Simulation summary

Q: What does HISS give for Ti2Pd2InGa [P-6m2]?
A: The average DOS within approximately ±0.4 eV of the Fermi level is 0.471 states/eV per atom.

Q: What does HSE06 give for the (010) surface of MgMnZn6 [Amm2] (12.4 Å film) (remark: doubtful)?
A: The work function is 3.76 eV.

Task: estimate the r2SCAN result for Nb substituting for Hf in CaY2HfP4 [P2/m] (1 in 4).
Answer: cell parameter a 6.765 Å, lattice parameter b 3.927 Å, lattice parameter c 6.860 Å, ⟨d⟩ from the doped site to its 6 NNs 2.646 Å and volume change per atom -0.934 %

Q: What does PBEsol give for La5PAs4 [Immm] (remark: without LO-TO splitting)?
A: The highest optical phonon frequency at Γ is 233 cm⁻¹.

Q: What does PET-OMAD-S (machine-learned potential) give for P_As in rock-salt InAs (1/16 substitution)?
A: The substitutional energy is 0.11 eV.

Task: estimate the PET-OMAD-S (machine-learned potential) result for LaSnSe [I4/mmm].
Answer: E_form -1.33 eV atom⁻¹

Q: What does LDA give for neutral Vac_S (5-fold site) in Sc6ZrS8 [Fm-3m] (simulation box of 30 atoms)?
A: The average DOS within approximately ±0.4 eV of the Fermi level is 0.496 states/eV per atom.

Q: What does HSE06 give for a CaCuSb(11-20) slab [P63/mmc] (thickness t = 6.6 Å) (remark: doubtful: this k-mesh is coarse for a metal)?
A: The electron affinity (EA) is 3.44 eV.